DFT results

Within r2SCAN ΔSCF on r2SCAN+rVV10 geometries, a surface Hf atom (bonded to 5 F and O, and to Cl of the adsorbate; 1.7 Å below the adsorbate-free surface's top heavy atom) beside reacted SiCl4 (split into Cl3Si (on O) and Cl (on Hf)) on amorphous HfO2 surface at a coverage of 6.7 F atoms per nm² (θ = 0.84 nm⁻²) (remark: its lab check passed, but had no case like this; one small patch, and a learned potential made the glass; the surface is metastable, as it has a lower form; its calibration, in a metal, may not carry over; other products may be lower; less sure for a transition metal in a compound) is found to have a Hf 4f7/2 BE (vs. E_vac of the adsorbate-free surface, one-point calibration to experiment) of 23.05 eV.